First-principles data

We ran r²SCAN on CdTe (F-43m) (in shear on (001) along [100], other stresses relaxed) and found that its strain energy at 28% shear strain is 214.2 meV/atom.
We ran r²SCAN on RuSi (Pm-3m) (in shear on (110) along [1-11], other stresses relaxed) (remark: past the first instability in r2SCAN) and found that its strain energy at 14% shear strain is 100.8 meV/atom, its strain energy at 17.5% shear strain is 149.7 meV/atom, its strain energy at 19.8% shear strain is 182.9 meV/atom, its strain energy at 21% shear strain is 201.1 meV/atom, its strain energy at 22.8% shear strain is 226.5 meV/atom and its strain energy at 24.5% shear strain is 251.5 meV/atom.
When Ru (Fm-3m) (in uniaxial strain normal to (111), lateral lattice held) is calculated with r²SCAN (remark: run without spin, though a magnetic state lies lower at the highest stress; past the first instability in r2SCAN), the stored elastic energy at 24% elongation is 834.9 meV/atom.
We ran r²SCAN on ordered Se-for-W substitution (1 per 16 W sites) in W (Im-3m) (neutral W15Se cell of symmetry Pm-3m, in tension along [100], other stresses relaxed) and found that its stored elastic energy at 1% elongation is 1.8 meV/atom, its stored elastic energy at 2.5% elongation is 10.6 meV/atom, its stored elastic energy at 5% elongation is 39.6 meV/atom, its stored elastic energy at 7.5% elongation is 82.2 meV/atom, its stored elastic energy at 10% elongation is 134.2 meV/atom and its stored elastic energy at 12.5% elongation is 191.7 meV/atom.
When SiO2 (P41212) (α-cristobalite structure, in tension along [110], other stresses relaxed) is calculated with r²SCAN (remark: the structure may change to another form before the highest stress; past the peak, where the crystal may have given way; past the first instability in r2SCAN), the stored elastic energy at 55% elongation is 1347.5 meV/atom.
We ran r²SCAN on Ni3Si (Pm-3m) (L12 structure, in tension along [100], other stresses relaxed) (remark: run without spin, though a magnetic state lies lower at the highest stress; past the first instability in r2SCAN) and found that its stored elastic energy at 20% elongation is 272.8 meV/atom, its stored elastic energy at 22.5% elongation is 332.7 meV/atom, its stored elastic energy at 25% elongation is 395.2 meV/atom, its stored elastic energy at 27.5% elongation is 458.8 meV/atom, its stored elastic energy at 30% elongation is 522.3 meV/atom and its stored elastic energy at 32.5% elongation is 585.5 meV/atom.
When Si3N4 (P31c) (α-Si3N4-type structure, in tension along [0001], other stresses relaxed) is calculated with r²SCAN, the stored elastic energy at 1% elongation is 1.4 meV/atom, the stored elastic energy at 2.5% elongation is 8.3 meV/atom, the stored elastic energy at 5% elongation is 32.2 meV/atom, the stored elastic energy at 7.5% elongation is 70.1 meV/atom, the stored elastic energy at 10% elongation is 120.4 meV/atom and the stored elastic energy at 12.5% elongation is 181.3 meV/atom.
When TiAl (P4/mmm) (L10 structure, in compression along [001], other stresses relaxed) is calculated with r²SCAN, the elastic strain energy per atom under a compressive strain of 0.8% is 0.4 meV/atom, the elastic strain energy per atom under a compressive strain of 2% is 2.5 meV/atom, the elastic strain energy per atom under a compressive strain of 4% is 9.7 meV/atom, the elastic strain energy per atom under a compressive strain of 6% is 20.5 meV/atom, the elastic strain energy per atom under a compressive strain of 8% is 34.8 meV/atom and the elastic strain energy per atom under a compressive strain of 10% is 52.6 meV/atom.
When WC (P-6m2) (WC-type structure, in shear on (11-22) along [11-2-3], other stresses relaxed) is calculated with r²SCAN, the strain energy at 1.4% shear strain is 2.1 meV/atom, the strain energy at 3.5% shear strain is 12.9 meV/atom, the strain energy at 7% shear strain is 50.3 meV/atom, the strain energy at 10.5% shear strain is 110.1 meV/atom, the strain energy at 14% shear strain is 190.1 meV/atom and the strain energy at 17.5% shear strain is 287.6 meV/atom.
When FeAl (Pm-3m) (in tension along [111], other stresses relaxed) is calculated with r²SCAN (remark: a lower, probably false magnetic state was set aside; run without spin, though a magnetic state lies lower at the highest stress), the stored elastic energy at 1% elongation is 1.3 meV/atom, the stored elastic energy at 2.5% elongation is 7.9 meV/atom, the stored elastic energy at 5% elongation is 29.4 meV/atom, the stored elastic energy at 7.5% elongation is 61.3 meV/atom, the stored elastic energy at 10% elongation is 100.9 meV/atom and the stored elastic energy at 12.5% elongation is 146.0 meV/atom.
We ran GGA-PBEsol on Fe (Im-3m) (in shear on (123) along [-1-11], other stresses relaxed) and found that its strain energy at 1.4% shear strain is 0.6 meV/atom, its strain energy at 3.5% shear strain is 3.6 meV/atom, its strain energy at 7% shear strain is 13.6 meV/atom, its strain energy at 10.5% shear strain is 28.9 meV/atom, its strain energy at 14% shear strain is 47.5 meV/atom and its strain energy at 17.5% shear strain is 67.7 meV/atom.
We ran r²SCAN on Re (P63/mmc) (in shear on (10-10) along [-12-10], other stresses relaxed) (remark: in r2SCAN the structure is unstable, or nearly so, even before it's strained) and found that its strain energy at 15.6% shear strain is 136.2 meV/atom, its strain energy at 17.5% shear strain is 159.4 meV/atom and its strain energy at 21% shear strain is 203.1 meV/atom.
We ran r²SCAN on GaSb (F-43m) (in tension along [221], other stresses relaxed) and found that its stored elastic energy at 15% elongation is 144.8 meV/atom, its stored elastic energy at 17.5% elongation is 185.2 meV/atom, its stored elastic energy at 20% elongation is 226.2 meV/atom, its stored elastic energy at 21.2% elongation is 246.6 meV/atom and its stored elastic energy at 22.5% elongation is 266.1 meV/atom.
We ran r²SCAN on NiSi2 (Fm-3m) (fluorite-type structure, in tension along [100], other stresses relaxed) and found that its stored elastic energy at 30% elongation is 285.7 meV/atom, its stored elastic energy at 32.5% elongation is 326.6 meV/atom, its stored elastic energy at 35% elongation is 369.0 meV/atom and its stored elastic energy at 37.5% elongation is 413.0 meV/atom.
We ran r²SCAN on IrAl3 (P63/mmc) (Na3As-type structure, in tension along [2-1-10], other stresses relaxed) (remark: past the first instability in r2SCAN) and found that its stored elastic energy at 5% elongation is 17.2 meV/atom, its stored elastic energy at 7.5% elongation is 40.5 meV/atom, its stored elastic energy at 10% elongation is 72.9 meV/atom, its stored elastic energy at 12.5% elongation is 112.5 meV/atom, its stored elastic energy at 15% elongation is 157.7 meV/atom and its stored elastic energy at 17.5% elongation is 206.6 meV/atom.
When BP (F-43m) (in tension along [110], other stresses relaxed) is calculated with r²SCAN, the stored elastic energy at 1% elongation is 1.5 meV/atom, the stored elastic energy at 2.5% elongation is 8.7 meV/atom, the stored elastic energy at 5% elongation is 32.9 meV/atom, the stored elastic energy at 7.5% elongation is 70.2 meV/atom, the stored elastic energy at 10% elongation is 118.2 meV/atom and the stored elastic energy at 12.5% elongation is 174.8 meV/atom.
We ran r²SCAN on Ga2O3 (R-3c) (corundum-type structure, in tension along [0001], other stresses relaxed) and found that its stored elastic energy at 1% elongation is 0.9 meV/atom, its stored elastic energy at 2.5% elongation is 5.7 meV/atom, its stored elastic energy at 5% elongation is 22.9 meV/atom, its stored elastic energy at 7.5% elongation is 50.9 meV/atom and its stored elastic energy at 10% elongation is 89.2 meV/atom.